crystal	space group	case	theory	remark	result
tetragonal YCo2Si2	I4/mmm, tetragonal	-	r²SCAN+rVV10	-	width of the hyperbolic energy window 0.00 eV; chroma C* 7; color coordinate L* 71; color coordinate a* 7; b* component in CIE L*a*b* color space 1; plasma energy (minimum over polarisation directions) 3.46 eV
cubic Ca6HfS8	Fm-3m, cubic	-	HSE06	-	magnetization M 0.00 μ_B/atom
tetragonal La2O2Te	I4/mmm, tetragonal	-	r²SCAN	-	r2SCAN-calculated ε_inf 6.18
RuN2	Pnnm	-	r²SCAN	-	density 7.96 g cm⁻³; energy above the lowest-energy combination of other phases 270 meV atom⁻¹; cohesive energy 5.03 eV/atom; DOS at the Fermi level 0.34 per eV per atom
rhombohedral Hg2NiTeO6	R-3, rhombohedral	-	r²SCAN+U	without scattering by spins	lattice thermal conductivity along the a axis at 300 K from the Boltzmann transport equation with r2SCAN+U 3.22 W/m·K; κ_lat,b (300 K, BTE, r²SCAN+U) 3.22 W/m·K; lattice thermal conductivity along the c axis at 300 K (BTE, r2SCAN+U) 2.94 W/m·K; largest eigenvalue of κ_lat (r2SCAN+U, phonon BTE, T = 300 K) 3.22 W/m·K; directionally averaged isotopically pure lattice thermal conductivity κ_lat at 300 K from the Boltzmann transport equation with r²SCAN+U 3.15 W/m·K
tetragonal AgCd2AlTe4	I-42m, tetragonal	-	a thermal average over PBEsol's bands (fitted to HSE06's)	-	n-type conductivity effective mass from HSE06 bands 0.133 m_e
HgTeSe2	P21	(101) surface	r²SCAN+rVV10	-	surface formation energy 0.35 J/m²
BiInO4	P2/c	-	r²SCAN	-	r2SCAN-calculated ε_inf 6.59
monoclinic Na7Cd5	C2/m, monoclinic	(010) surface plane	r²SCAN+rVV10	-	vacuum work function 3.20 eV
wolframite-type ScNbO4	P2/c, monoclinic	temperature: 300, mass of: Nb, mass: 45.0	Boltzmann equation in r²SCAN, with Nb's mass set to 45	-	Tr(κ_ph)/3 at T = 300 K from the phonon Boltzmann equation at the r2SCAN level, with one atomic species assigned a different mass 9.18 W/m·K; maximum directional κ_L at 300 K from the r2SCAN phonon Boltzmann transport equation with one element's mass modified 11.38 W/m·K; lattice thermal conductivity along the least conductive direction at 300 K (BTE, r2SCAN, one element's atomic mass modified) 6.57 W/m·K; lattice thermal conductivity anisotropy κ_max/κ_min at 300 K with one element's mass changed (BTE, r2SCAN) 1.73; r2SCAN BTE isotope-pure κ_ph at T = 300 K, averaged over directions, with one element assigned a different mass 9.19 W/m·K; average phonon linewidth-to-frequency ratio at 300 K from the r2SCAN Boltzmann transport equation with the mass of one element modified 1.76 %
tetragonal In2GeTe	I-42d, tetragonal	-	G0W0 from r²SCAN	-	n-type Fermi surface complexity factor N_v*K* from G0W0 0.8; G0W0 electron effective mass along the lightest direction 0.03 m_e; electron effective mass m* from one-shot GW along the axis of largest mass 0.03 m_e; assured n-type complexity factor calculated with G0W0 0.8; assured G0W0 electron DOS effective mass 0.03 m_e
Zn3Al2Te6	R3	-	r²SCAN+rVV10	-	magnetization M 0.00 μ_B/atom